Within TM, the (100) face of tetragonal NiAgCu₂ (I4/mmm) (9.3 Å thick film) is found to have an E_vac − EF of 4.68 eV. Within r2SCAN+SOC, the (110) surface of V5WRu4 (P4/mmm) (6.3 Å film) is found to have an E_vac − EF of 4.76 eV. Within v2-sregTM, the (100) face of tetragonal LaRuAsO (P4/nmm) (8.2 Å thick film) is found to have an E_vac − EF of 3.68 eV. A (110) film of Ti₂ZnGe₃ (approximately 8 Å thick, indexed in the unit cell of the ordered structure) was studied in hybrid DFT (HSE06), where its E_vac − EF equals 4.23 eV. Within DFT (PBEsol), the (101) face of tetragonal Ti₄SiBi₂ (I4/mcm) (8.9 Å thick film) is found to have an E_vac − EF of 3.82 eV. The (100) face of orthorhombic TiVGe (Pnma) (13.2 Å thick film) was studied in rMS-RPBEl, where its E_vac − EF equals 3.01 eV. The (100) face of orthorhombic Sc₂Pt₂Ga (Immm) (6.3 Å thick film) was studied in DFT (PBEsol), where its E_vac − EF equals 4.22 eV. Within vdW-DF2, the (001) face of monoclinic TaNbWMo₃ (P2₁/m) (8.5 Å thick film) is found to have an E_vac − EF of 4.45 eV. A (110) film of MgIr₄ (~13 Å thick ({210} of the parent cubic lattice), outermost Ir replaced by Ru) was studied in DFT (PBEsol), where its E_vac − EF equals 4.83 eV. The (10-11) face of rhombohedral Ta₃In₂Se₆ (R32) (15.1 Å thick film) was studied in DFT-LDA, where its E_vac − EF equals 4.26 eV. Within TPSS, Cl_{Se} in a sheet of PtSe₂ (12.5% Cl doping) (remark: doubtful) is found to have an E_vac − EF of 4.70 eV. Within r2SCAN+rVV10+SOC, the (100) face of monoclinic Pd₇Au₅ (C2/m) (19.2 Å thick film) is found to have an E_vac − EF of 5.31 eV. Within HISS+SOC, the (100) face of tetragonal SrMgPd₂Ga (I-4m2) (8.4 Å thick film) is found to have an E_vac − EF of 3.57 eV. Within DFT (PBEsol), the (100) face of tetragonal CaIr₂SiGe (I4mm) (4.1 Å thick film) is found to have an E_vac − EF of 4.44 eV. Within MS1, a (11-20) film of TiSe (about 8 Å thick, with S for the outermost Se) is found to have an E_vac − EF of 3.28 eV. The (010) face of monoclinic TaMoN (Cm) (5.9 Å thick film) was studied in DFT (r2SCAN) (remark: doubtful: the cells may differ in a second way, such as a distortion that only some of them made, so their differences needn't come from the stated change), where its E_vac − EF equals 3.25 eV. The (100) face of tetragonal Y₄AsTe₃ (I4/mmm) (15.0 Å thick film) was studied in r2SCAN+SOC, where its E_vac − EF equals 2.90 eV. The (010) face of orthorhombic Sc₂MnRh₃ (Cmmm) (6.6 Å thick film) was studied in HSEsol, where its E_vac − EF equals 4.17 eV. A (010) film of MnIr₅ (approximately 11 Å thick, with Pt on the outermost Ir sites) was studied in DFT (r2SCAN) (remark: doubtful), where its E_vac − EF equals 5.30 eV. Within HSEsol+SOC, the (110) face of cubic MgTiIrGa (F-43m) (19.7 Å thick film) is found to have an E_vac − EF of 4.01 eV. Within DFT (PBEsol), the (001) face of monoclinic Ti₃Cu₂Al₄ (C2/m) (13.5 Å thick film) is found to have an E_vac − EF of 4.23 eV. Within r2SCAN+SOC, the (110) face of tetragonal CaMgLa₂ (P4mm) (10.4 Å thick film) is found to have an E_vac − EF of 2.83 eV. A (010) film of AuAg₄Sn (approximately 9 Å thick, indexed in the ordered unit cell, with In on the outermost Sn sites) was studied in DFT (r2SCAN), where its E_vac − EF equals 4.16 eV. Within DFT (PBEsol), the (001) face of cubic Ta₄SiSe₈ (F-43m) (10.3 Å thick film) is found to have an E_vac − EF of 4.27 eV. A (111) film of NbW (about 7 Å thick, with Ta for the outermost Nb) was studied in DFT-LDA, where its E_vac − EF equals 3.94 eV. The (110) face of monoclinic Pd₂Au₃Sn₂ (C2/m) (9.8 Å thick film) was studied in WC, where its E_vac − EF equals 4.58 eV. The (111) face of cubic Cs₂WBr₆ (Fm-3m) (6.1 Å thick film) was studied in DFT (PBEsol), where its E_vac − EF equals 4.03 eV. The (100) face of tetragonal CoPd₃Ni₄ (I4/mmm) (3.7 Å thick film) was studied in DFT (PBEsol), where its E_vac − EF equals 5.03 eV. Within DFT (r2SCAN), the (10-10) face of hexagonal YZn₂Ga (P6₃/mmc) (11.1 Å thick film) is found to have an E_vac − EF of 3.11 eV. The (101) face of tetragonal RhIn₂ (I4/mcm) (8.6 Å thick film) was studied in DFT (r2SCAN), where its E_vac − EF equals 4.43 eV. The (100) surface of AgCu2Al2 (P4/mbm) (10.7 Å film) was studied in DFT-LDA, where its E_vac − EF equals 4.55 eV. The (001) face of orthorhombic MnRhP (Pnma) (14.0 Å thick film) was studied in hybrid DFT (HSE06), where its E_vac − EF equals 4.38 eV.